First-principles data

Sr2SnTiO6 (P4mm) | SevenNet-l3i5 (machine-learned potential) | E_form -2.7 eV/atom
Al2GaInO6 (R3) | WC (remark: doubtful: it includes the strain energy of another functional's geometry) | E_form -2.4 eV/atom
Al2Th3 (P4/mbm) | DFT-r2SCAN | E_form -0.3 eV/atom
TiTa2N3 (P-6) | DFT-PBE | E_form -1.3 eV/atom
β-Sn3N4 | DFT-r2SCAN (remark: doubtful: it includes the strain energy of another functional's geometry) | E_form 0.2 eV/atom
K3Sb (P63/mmc) | DFT-PBEsol (remark: doubtful: it includes the strain energy of another functional's geometry) | E_form -0.4 eV/atom; vs experiment: formation enthalpy = -45 kcal/mol (Na3Bi type, 298 K)
Ru6ZrSi6 (P6/mmm) | DFT-r2SCAN | E_form -0.4 eV/atom
NbTaNa2O6 (R3) | DFT-r2SCAN | E_form -2.8 eV/atom
WTeO6 (P4/mmm) | WC (remark: doubtful: it includes the strain energy of another functional's geometry) | E_form -1.5 eV/atom
CrFeB4 (P-6m2) | PET-OMat-S (machine-learned potential) | E_form -0.3 eV/atom
AlWCo4 (F-43m) | DFT-r2SCAN (remark: doubtful: it includes the strain energy of another functional's geometry) | E_form 0.1 eV/atom
Ni2GeSi (Pm) | PET-OMat-S (machine-learned potential) | E_form -0.3 eV/atom
Cd3Se2S (Imm2) | DFT-PBE | E_form -0.6 eV/atom
Zr4GeBi7 (Pm) | DFT (LDA) (remark: doubtful: it includes the strain energy of another functional's geometry) | E_form -0.4 eV/atom
InCdHg4Sr2 (R-3m) | DFT-PBEsol | E_form -0.4 eV/atom
NbTaC2 (Imm2) | PET-MAD-S 1.6 (machine-learned potential) | E_form -0.3 eV/atom
FeAs (P63/mmc), initial structure: P63/mmc | DFT-PBEsol | E_form -0.2 eV/atom; vs experiment: FeAs (westerveldite, Pnma): formation enthalpy = -43.51 kJ/mol (298.15 K)
Al2Cr2NbHfC2 (P3m1) | DFT (LDA) | E_form -0.4 eV/atom
anticotunnite Cs2Se, initial structure: Pnma | WC (remark: doubtful: it includes the strain energy of another functional's geometry) | E_form -1.1 eV/atom
GaInN2 (P3m1) | PET-OMat-S (machine-learned potential) | E_form -0.2 eV/atom
SiSe2 (P42/mnm) | PET-OMat-S+D3(BJ) (machine-learned potential) | E_form -0.1 eV/atom; vs experiment: SiSe2 (phase not stated): formation enthalpy = -177.6 kJ/mol (single crystal, 298.15 K, fluorine combustion calorimetry)
SrZnRuO4 (I4mm) | revPBE | E_form -1.4 eV/atom
Ag2I3 (R-3c) | PBE+SOC (remark: doubtful: it includes the strain energy of another functional's geometry) | E_form -0.3 eV/atom
Sn2NiCo (P-3m1) | MACE-MPA-0 (machine-learned potential) | E_form -0.1 eV/atom